Crystal, System, Functional, Remark, Electric quadrupole coupling constant C_Q of the O-17 nucleus [MHz]
melt-quenched amorphous InGaZnO4 (quench rate 270 K/ps), "O atom (bonded to 1 In and 2 Ga at 1.86 to 2.09 Å), no defects, quench #3", r2SCAN with semicore states, such values missed their lab check; a learned potential made the glass, 5.64